* a-InZnWSnOx (In:Zn:W:Sn = 54:29:11:6): r²SCAN+rVV10 (remark: a learned potential made the glass) gravimetric density 6.635 g/cm^3, E-modulus 97.1 GPa, mean number of nearest neighbours around a cation 5.22, mean bond length 2.079 Å, ΔE_f -1.81 eV atom⁻¹
* a-ZrTiTaLuOx (Zr:Ti:Ta:Lu = 45:27:21:7): r2SCAN (remark: a learned potential made the glass) dielectric constant κ (static) 22.6
* a-ZnInGaSnOx (Zn:In:Ga:Sn = 47:22:16:15): r²SCAN+rVV10 (remark: a learned potential made the glass) gravimetric density 6.037 g/cm^3, E-modulus 105 GPa, mean number of nearest neighbours around a cation 4.80, mean bond length 2.028 Å, ΔE_f -1.73 eV atom⁻¹
* a-HfAlZrOx (Hf:Al:Zr = 48:29:23): r²SCAN+rVV10 (remark: a learned potential made the glass) gravimetric density 7.134 g/cm^3, E-modulus 145 GPa, mean number of nearest neighbours around a cation 5.99, mean bond length 2.050 Å, ΔE_f -3.57 eV atom⁻¹
* a-Sb–Se–S (40 at.% Sb, 54 at.% Se and 6 at.% S): r²SCAN+rVV10 (remark: a learned potential made the glass) gravimetric density 5.100 g/cm^3, E-modulus 19.9 GPa, average CN 2.61, mean bond length 2.633 Å, ΔE_f -0.196 eV atom⁻¹
* a-InSnZnGaOx (In:Sn:Zn:Ga = 46:24:20:10): r2SCAN (remark: a learned potential made the glass) dielectric constant κ (static) 14.4
* a-HfZrAlOx (Hf:Zr:Al = 52:29:19): r2SCAN (remark: a learned potential made the glass) dielectric constant κ (static) 19.7
* a-HfAlTiSiOx (Hf:Al:Ti:Si = 27:26:24:23): r²SCAN+rVV10 (remark: a learned potential made the glass) gravimetric density 5.032 g/cm^3, E-modulus 122 GPa, mean number of nearest neighbours around a cation 5.13, mean bond length 1.908 Å, ΔE_f -3.30 eV atom⁻¹
* a-Ge–As–Te–Se (32 at.% Ge, 20 at.% As, 20 at.% Te and 28 at.% Se): r²SCAN with HSE06's shift (remark: a learned potential made the glass) refractive index (1550 nm) 3.584
* amorphous As46Ge21Se33: r²SCAN+rVV10 (remark: a learned potential made the glass) gravimetric density 4.573 g/cm^3, E-modulus 24.9 GPa, average CN 2.89, mean bond length 2.447 Å, ΔE_f -0.0309 eV atom⁻¹
* a-AlTiSrOx (Al:Ti:Sr = 65:19:16): r²SCAN+rVV10 (remark: a learned potential made the glass) gravimetric density 3.499 g/cm^3, E-modulus 117 GPa, mean number of nearest neighbours around a cation 5.11, mean bond length 2.026 Å, ΔE_f -3.29 eV atom⁻¹
* amorphous Hf72Al22Zr6 oxynitride with 6% N: r²SCAN+rVV10 (remark: a learned potential made the glass) gravimetric density 8.219 g/cm^3, E-modulus 158 GPa, mean number of nearest neighbours around a cation 5.95, mean bond length 2.062 Å, ΔE_f -3.49 eV atom⁻¹
* a-Ge–Sb–Te (7 at.% Ge, 21 at.% Sb and 72 at.% Te): r²SCAN with HSE06's shift (remark: a learned potential made the glass; this method failed a lab check: Tauc gap, between like materials) calculated Tauc band gap 0.405 eV
* a-SnAlInOx (Sn:Al:In = 40:33:27): r²SCAN+rVV10 (remark: a learned potential made the glass) gravimetric density 5.846 g/cm^3, E-modulus 134 GPa, mean number of nearest neighbours around a cation 5.46, mean bond length 2.023 Å, ΔE_f -2.22 eV atom⁻¹
* amorphous Sb17As6Te40Se37: r²SCAN+rVV10 (remark: a learned potential made the glass) gravimetric density 5.329 g/cm^3, E-modulus 17.8 GPa, average CN 2.42, mean bond length 2.684 Å, ΔE_f -0.0148 eV atom⁻¹
* a-SiCN (atomic ratio Si:C:N = 47:5:48, 2.878 g/cc): r2SCAN (remark: a learned potential made the glass) dielectric constant κ (static) 9.96
* a-Ge–Te–Se (36 at.% Ge, 37 at.% Te and 27 at.% Se): r²SCAN+rVV10 (remark: a learned potential made the glass) gravimetric density 5.000 g/cm^3, E-modulus 21.8 GPa, average CN 2.71, mean bond length 2.547 Å, ΔE_f -0.0485 eV atom⁻¹
* amorphous Si70B30 oxynitride with 43% N: r2SCAN (remark: a learned potential made the glass) dielectric constant κ (static) 5.38
* amorphous silicon tantalum oxide (Ta/(Si+Ta) = 0.21): r2SCAN (remark: a learned potential made the glass) formation energy E_f -2.925 eV atom⁻¹
* amorphous Zr63Ta27Hf10 oxide: r²SCAN+rVV10 (remark: a learned potential made the glass) gravimetric density 6.747 g/cm^3, E-modulus 140 GPa, mean number of nearest neighbours around a cation 6.47, mean bond length 2.100 Å, ΔE_f -3.49 eV atom⁻¹
* a-SnAlZnOx (Sn:Al:Zn = 68:23:9): r²SCAN with HSE06's shift (remark: a learned potential made the glass) refractive index (633 nm) 2.005
* amorphous silicon yttrium oxide (Y/(Si+Y) = 0.16): r2SCAN (remark: a learned potential made the glass) dielectric constant κ (static) 5.69
* a-Si-La-Al-O-N (cation ratio Si:La:Al = 60:24:16, N/(N+O) = 0.59): r²SCAN+rVV10 (remark: a learned potential made the glass) gravimetric density 4.056 g/cm^3, E-modulus 142 GPa, mean number of nearest neighbours around a cation 4.76, mean bond length 2.046 Å, ΔE_f -2.07 eV atom⁻¹
* a-Ge–Sb–Se (18 at.% Ge, 18 at.% Sb and 64 at.% Se): r²SCAN+rVV10 (remark: a learned potential made the glass) gravimetric density 4.578 g/cm^3, E-modulus 17.1 GPa, average CN 2.56, mean bond length 2.488 Å, ΔE_f -0.201 eV atom⁻¹
* a-(In0.95Ga0.05)2O3: r²SCAN+rVV10 (remark: a learned potential made the glass) gravimetric density 6.728 g/cm^3, E-modulus 103 GPa, mean number of nearest neighbours around a cation 5.50, mean bond length 2.147 Å, ΔE_f -1.78 eV atom⁻¹
* amorphous In80Sn15Zn5 oxide: r²SCAN+rVV10 (remark: a learned potential made the glass) gravimetric density 6.889 g/cm^3, E-modulus 115 GPa, mean number of nearest neighbours around a cation 5.70, mean bond length 2.148 Å, ΔE_f -1.78 eV atom⁻¹
* amorphous Sn61Ga19In12Zn8 oxide: r2SCAN (remark: a learned potential made the glass) dielectric constant κ (static) 15.3
* a-LaSiHfAlOx (La:Si:Hf:Al = 62:23:9:6): r²SCAN+rVV10 (remark: a learned potential made the glass) gravimetric density 5.647 g/cm^3, E-modulus 84.9 GPa, mean number of nearest neighbours around a cation 6.03, mean bond length 2.305 Å, ΔE_f -3.58 eV atom⁻¹
* a-In-Ga-Zn-O (cation ratio In:Ga:Zn = 38:33:29): r²SCAN+rVV10 (remark: a learned potential made the glass) gravimetric density 6.043 g/cm^3, E-modulus 108 GPa, mean number of nearest neighbours around a cation 4.91, mean bond length 2.037 Å, ΔE_f -1.80 eV atom⁻¹
* a-AlZrOx (Al:Zr = 59:41): r²SCAN with HSE06's shift (remark: a learned potential made the glass) calculated Tauc band gap 5.47 eV, refractive index (633 nm) 1.926
* a-Ge–As–Te (21 at.% Ge, 24 at.% As and 55 at.% Te): r²SCAN+rVV10 (remark: a learned potential made the glass) gravimetric density 5.323 g/cm^3, E-modulus 22.8 GPa, average CN 2.67, mean bond length 2.623 Å, ΔE_f 0.0719 eV atom⁻¹
* a-Si0.578C0.422:H (10 at.% H, 2.221 g/cc): r2SCAN (remark: a learned potential made the glass) dielectric constant κ (static) 11.2